Within DFT-r2SCAN, LaIr2InN (Cmcm) is found to have a net magnetic moment of 0.0 μB/atom.
Within r2SCAN+rVV10, Nb2MoO6(SO4)2 (R-3) is found to have a net magnetic moment of 0.0 μB/atom.
Within r2SCAN+rVV10, NiPd7In2Al2 (Pm) is found to have a net magnetic moment of 0.0 μB/atom.
BaPa3N3Te (P4/nmm) was studied in DFT-r2SCAN (remark: the magnetic order is undecided), where its net magnetic moment equals 0.0 μB/atom.